Calculated properties

In3CuSr4 (No. 25) / r²SCAN / formation enthalpy: -0.39 eV per atom
RhNi3W (No. 11) / r²SCAN / formation enthalpy: -0.07 eV per atom
ZnMgLa2Te5 (No. 36) / r2SCAN+rVV10 / formation enthalpy: -1.37 eV per atom
Rb3CaCe2Se6 (C2/m) / r2SCAN+rVV10 / formation enthalpy: -1.94 eV per atom
Pd8SbTe2 (No. 12) / r²SCAN / formation enthalpy: -0.32 eV per atom
ZnK2GeF6 (No. 148) / r²SCAN / formation enthalpy: -2.62 eV per atom
Zr4C2SbAs (No. 187) / r²SCAN / formation enthalpy: -1.02 eV per atom
Ga3V2Ti (No. 65) / r²SCAN / formation enthalpy: -0.39 eV per atom
PdNi4Sc5 (No. 123) / r²SCAN / formation enthalpy: -0.55 eV per atom
NpSm3K3S8 (No. 166) / r2SCAN+rVV10 / formation enthalpy: -2.10 eV per atom
Li5CeTe4 (Immm) / r2SCAN+rVV10 / formation enthalpy: -1.27 eV per atom
CuPt2ScLa (No. 119) / r²SCAN / formation enthalpy: -0.97 eV per atom
PtRhYCa (No. 216) / r²SCAN / formation enthalpy: -0.86 eV per atom
Cr4NbTi (No. 216) / r²SCAN / formation enthalpy: 0.09 eV per atom
In3Pt2PdMg3 (No. 189) / r²SCAN / formation enthalpy: -0.61 eV per atom
NbCaF6 (No. 5) / r²SCAN / formation enthalpy: -3.62 eV per atom
Fr6ICl5 (No. 12) / r2SCAN+rVV10 / formation enthalpy: -2.12 eV per atom
MnNa2GeCl6 (No. 146) / r2SCAN+U / formation enthalpy: -1.56 eV per atom
Ag4O3 (No. 15) / r²SCAN / formation enthalpy: -0.14 eV per atom
Rb2NaTlBr6 (P21/c) / r2SCAN+rVV10 / formation enthalpy: -1.42 eV per atom
Pt4MgLa (No. 216) / r²SCAN / formation enthalpy: -0.96 eV per atom
CeLi2I6 (No. 162) / r2SCAN+rVV10 / formation enthalpy: -1.33 eV per atom
N2H8PdCl6 (No. 14) / r2SCAN+rVV10 / formation enthalpy: -0.72 eV per atom; vs lab value: N2H8PdCl6 (Fm-3m): formation enthalpy = -244.2 kcal/mol
Ga3SrGe (No. 107) / r²SCAN / formation enthalpy: -0.41 eV per atom